Calculated properties

MgMnNi2Si2 (P21/m) by r²SCAN → enthalpy of formation -0.46 eV per atom